{"formula": "pristine Ru(0001)", "case": "reaction HfCp(NMe2)3 → C11H22HfN3* + H* (by C-H scission; HfCp(NMe2)3 = (cyclopentadienyl)tris(dimethylamido)hafnium) at a full inhibitor layer of benzenethiol (bound by PhSH → C6H5* + S* + ½ H2; 1.9 per nm²), less one molecule per cell,, surface cell area 1.57 nm², p = 10 Pa", "xc": "transition-state theory on r2SCAN+rVV10", "remark": "not checked against measurements; with estimated vibrations", "Arrhenius activation energy of the surface reaction starting from the adsorbed state at 250 °C [eV]": 0.69, "log₁₀ of the Arrhenius prefactor for the surface reaction starting from the adsorbed state, in s⁻¹, at 250 °C": 13.1, "decadic logarithm of the rate coefficient in s⁻¹ for reaction out of the adsorbed state at 250 °C": 6.5, "log10 kr (reverse reaction, kr in s⁻¹) at 250 °C": 5.5, "log10 γ (γ = reaction probability per collision) at 250 °C": 0.0}